{"formula": "[VO₂(H₃SiO₄)(OH)]− in water", "case": "tetrahedral, singlet, ligand bound by 1 O, protonated at O ×3; ligand, in any protonation state: silicate", "xc": "B3LYP-D4/C-PCM with no outer waters", "distance between vanadium and the coordinating oxygen of the ligand [Å]": 1.835, "shortest bond length from V to oxo [Å]": 1.624, "longest bond length from V to oxo [Å]": 1.635, "V–OOH distance [Å]": 1.816}